DFT results

At the r2SCAN level, MnNiZn₆ (space group I4/mmm, No. 139) (at 12 gigapascals) shows a density of states N(E) averaged over approximately EF ± 0.4 eV of 0.301 states/eV per atom and a largest single-site spin moment (m_max) of 2.880 Bohr magnetons.